PBEsol on HSE06 geometries predicts that a Si vacancy (charge -1; spin moment 1 μB; 2.9 Å into the Si from the interface; nearest its centre are Si at 1.8 Å, Si at 2.1 Å and Si at 2.2 Å) in a stack of SiO2/Si(110) stack (remark: atoms' shifts narrowly missed their lab check; one small model of the interface) has an initial-state Si 2p binding-energy shift caused by the defect (one atom 3.9 Å from the defect's centre, the highest in value of 3 sorts there) of -0.09 eV and an initial-state Si 2p binding-energy shift caused by the defect (one atom 4.0 Å from the defect's centre) of -0.34 eV.